{"formula": "K2MnIn2O6", "sg": "C2/m", "xc": "r2SCAN+U", "effective mass of electrons along the crystallographic b axis [m_e]": 3.8, "electron mass in a direction 19° away from the perpendicular to the b–c plane [m_e]": 6.7, "electron effective mass at 19° from the c axis [m_e]": 18}
{"formula": "AgCrTiSe4", "sg": "Ima2", "xc": "r2SCAN", "electron mass parallel to the c-axis [m_e]": 0.51, "electron effective mass along a [m_e]": 1.2, "effective mass of electrons along the crystallographic b axis [m_e]": 3.4}
{"formula": "RaCaMgAs2", "sg": "Cmc21", "xc": "r2SCAN+rVV10", "electron effective mass along a [m_e]": 0.18, "electron mass parallel to the c-axis [m_e]": 0.65, "effective mass of electrons along the crystallographic b axis [m_e]": 0.91}
{"formula": "NaAs", "sg": "P21/c", "xc": "r2SCAN", "electron mass in a direction 3° away from the perpendicular to the b–c plane [m_e]": 0.28, "effective mass of electrons along the crystallographic b axis [m_e]": 0.40, "electron effective mass at 3° from the c axis [m_e]": 0.50}
{"formula": "ScCr3O9", "sg": "Cc", "xc": "r2SCAN+U", "electron effective mass m_e* at 2° from a [m_e]": 4.4, "effective mass of electrons along the crystallographic b axis [m_e]": 6.9, "electron effective mass at 2° from the normal to the ab plane [m_e]": 25}
{"formula": "LiTlSnS2", "sg": "C2/m", "xc": "r2SCAN+rVV10", "electron effective mass m_e* at 16° from a [m_e]": 0.32, "effective mass of electrons along the crystallographic b axis [m_e]": 0.37, "electron effective mass at 16° from the normal to the ab plane [m_e]": 1.0}
{"formula": "FeTaTe2", "sg": "Cm", "xc": "r2SCAN+rVV10", "effective mass of electrons along the crystallographic b axis [m_e]": 0.66, "electron effective mass at 5° from the c axis [m_e]": 1.4, "electron mass in a direction 5° away from the perpendicular to the b–c plane [m_e]": 2.6}
{"formula": "Ca2(SO4)2·H2O", "sg": "C2", "xc": "r2SCAN", "electron effective mass at 10° from the c axis [m_e]": 0.60, "electron effective mass perpendicular to that direction [m_e]": 0.58}